LaTaN2O in Pbcm by TM (remark: doubtful: it includes the strain energy of another functional's geometry) -> formation energy -2.09 eV per atom
Sc-W-Ru compound Sc₄WRu₅ in P4/mmm by optB88-vdW (remark: doubtful: it includes the strain energy of another functional's geometry) -> formation energy -0.53 eV per atom
Pd-Zn compound Pd₅Zn₆ in C2/m by PBEsol (remark: doubtful: it relaxed to a cell whose proportions differ from the given one's by over 8%) -> formation energy -0.49 eV per atom
ordered Mo₀.₃₇₅W₀.₆₂₅N in C2/m by r2SCAN+D3(BJ)-ATM (remark: doubtful: it includes the strain energy of another functional's geometry) -> formation energy -0.40 eV per atom
ordered MoS₀.₅Se₁.₅ in Pm by r2SCAN+rVV10 -> formation energy -0.71 eV per atom
Ru-Ni-Pt-Al compound Ru₄NiPt₃Al₈ in I4/mmm by r2SCAN -> formation energy -0.97 eV per atom
Pb3SSeTe in C2/m by optB86b-vdW (remark: doubtful: it includes the strain energy of another functional's geometry) -> formation energy -0.54 eV per atom
Ag2Sb2SeS5 in Cm by PBEsol -> formation energy -0.12 eV per atom
Ba-Mg-Cd-Au compound Ba₃Mg₂Cd₂Au₄ in Imm2 by LDA (remark: doubtful: it includes the strain energy of another functional's geometry) -> formation energy -0.54 eV per atom
CoAl in P213 by LDA (remark: doubtful: it includes the strain energy of another functional's geometry) -> formation energy -0.50 eV per atom; vs expt.: CoAl (cubic, Pm-3m): formation enthalpy -110.5 kJ/mol, or -0.5726 eV/atom (298 K)
LiPoO₂Br in P2₁/m by HSE06 -> formation energy -1.27 eV per atom
SnGeSe4 in P2/m by r2SCAN+D3(BJ) -> formation energy -0.29 eV per atom
Ta-W-Mo compound Ta₆WMo₅ in Immm by r2SCAN+SOC (remark: doubtful: it includes the strain energy of another functional's geometry) -> formation energy -0.19 eV per atom
PdAl4Si in I41/amd by LDA (remark: doubtful: it includes the strain energy of another functional's geometry) -> formation energy -0.35 eV per atom
In-Ga compound In₈Ga in I4/mmm by r2SCAN -> formation energy 0.03 eV per atom
Ta-W compound Ta₅W₂ in R3̄m by HSE06 (remark: doubtful: it includes the strain energy of another functional's geometry) -> formation energy -0.07 eV per atom
Si5Ge3C2 in Cm by PET-OMAD-S (machine-learned potential) -> formation energy 0.21 eV per atom
Ti₂Co₃NiSi₂Ge₂ in C2 by HSE06 -> formation energy -0.32 eV per atom
Mn₄Ir₂Rh₄Pt₂AlGa₃ in Fmm2 by N12 (remark: doubtful: it includes the strain energy of another functional's geometry) -> formation energy -0.53 eV per atom
Au-Al compound Au₂Al in Pnma by r2SCAN -> formation energy -0.32 eV per atom; vs expt.: Au2Al (γ): formation enthalpy -104.7 kJ/mol
Ca4Mg5Sc in P4/mmm by mBEEF (remark: doubtful: it includes the strain energy of another functional's geometry) -> formation energy -0.05 eV per atom
Hf-Rh-Pd compound Hf₄RhPd in Cmmm by PBEsol -> formation energy -0.56 eV per atom
Be2ZnTe3 in Cc by r2SCAN+rVV10 -> formation energy -0.48 eV per atom
Mn-Fe-Co compound MnFe₂Co₂ in P3m1 by PET-OMat-S (machine-learned potential) -> formation energy 0.05 eV per atom